DFT results

Crystal; Case; Method; Remark; Integrated IR absorption intensity per cell, polarised along the surface normal [km/mol]
α-cristobalite SiO2(101) with a single-silanol density of 4.9 nm⁻²; band of the Si-O stretch of O bonded to Ru and Si (one mode per cell) at the reacting site after the step O-H* + RuCpEt(CO)2 → O-Ru(C5H5)(CO)2* + C2H6, 1.6 nm² supercell; rev-vdW-DF2; "not checked against measurements; the product may have lower forms"; 320